First-principles data

| formula | symmetry | case | method | calculated band gap [eV] | expt. |
|---|---|---|---|---|---|
| NaLa2TaS4O2 | P1 | - | Hartree-Fock+SOC | 8.8 | - |
| trigonal Al2Pt2LaIn | P-3m1 | - | LDA | 0.0 | - |
| monoclinic Mg2Ge2P3Bi | C2 | - | HSE06 | 1.4 | - |
| cubic InAuTi | F-43m | - | TPSSh | 0.7 | - |
| monoclinic Bi3Al3Cd2ZnSe3 | Cm | - | HSE12 | 0.6 | - |
| monoclinic Sb2O3 | P21/c | -2.4% (010) biaxial strain | HSE06+D3(BJ) | 3.3 | unstrained Sb2O3 (senarmontite, Fd-3m): band gap = 4.2 eV |
| Cd2ZnO3 | Cc | - | r2SCAN50 | 4.4 | - |
| orthorhombic Ti2BaN3 | Immm | - | HSE06 | 0.0 | - |